compound	symmetry	case	theory	remark	result
Ga4AlInN6	R3	-	PET-OMat-S+D3(BJ) (machine-learned potential)	-	formation energy per atom -0.66 eV per atom
Ba2Y2O5	P21/c	-	LDA	doubtful	orientationally averaged effective hole mass (harmonic average) 5.540 m₀
NbPt5Pd2	I4/mmm	-	PBEsol	-	cell volume per atom 15.1 Å³/atom
Ga5AlAs4Sb2	P3m1	-2.4% isotropic strain within the (0001) plane	N12	-	cell volume per atom 23.5 Å³/atom
2H-LiTaS2	P63/mmc	-	GW (G₀W₀@PBE)	-	computed bandgap 1.11 eV
Ti8Co7Ir	I4/mmm	at 16 GPa	MACE-MPA-0 (machine-learned potential)	-	cell volume per atom 12.5 Å³/atom
Ta2Fe3Al	P4/mmm	-	PBEsol	-	electronic density of states near the Fermi level (within about 0.2 eV) 0.689 states/eV per atom; spin polarization ratio near the Fermi energy 64.07 %; maximum local spin moment 0.986 μB
Pb2SnS3	Amm2	[001] axis strained uniaxially by -1.5%	PBEsol0	-	computed bandgap 1.71 eV
CaC4O4	I41/amd	-	PBEsol	-	cell volume per atom 13.5 Å³/atom
Sn4ZnTe5	R-3m	-	r2SCAN	-	formation energy per atom -0.24 eV per atom
C8H6S2	P21/c	uniaxial ε_[001] = +1.5%, ε⊥ = 0	PBEsol+D3(BJ)	-	orientationally averaged effective hole mass (harmonic average) 5.342 m₀
AuScSe2	P3m1	-	DD-RSH-CAM	-	computed smallest direct gap 1.770 eV
YIrAl	P-62m	on the lattice of UIrAl	HSE06	-	electronic density of states near the Fermi level (within about 0.2 eV) 0.609 states/eV per atom
TiAgBr6	P-1	-	r2SCAN	-	cell volume per atom 31.4 Å³/atom
LiLuCl4	I41/a	-	optB88-vdW	-	computed bandgap 4.52 eV
TiIrSi	P-62m	-	RPA@r2SCAN	-	formation energy per atom -0.94 eV per atom